At the MACE-MPA-0 (machine-learned potential) level, tetragonal CaO2 (I4/mmm) shows a lowest q = 0 optical phonon frequency ν_opt (minus sign if imaginary) of 96.20 cm⁻¹. According to PBE, LiCd3 (Pm-3m) has a D(E) averaged from about 0.2 eV below to about 0.2 eV above EF of 0.337 states/eV per atom, a ⟨vF⟩ of 11.88 10⁵ m/s, a modulus of rigidity (Hill average) of 16.71 GPa, a VRH-averaged elastic modulus E of 44.68 GPa, a c11 of 59.34 GPa and a c12 of 38.99 GPa.